Computed values

[r2SCAN meta-GGA] InGa2Al3As6 (space group R3): bulk modulus = 72 GPa
[WC] tetragonal RhTa (space group P4/mmm) (remark: doubtful: it includes the strain energy of another functional's geometry): energy of formation = -0.48 eV per atom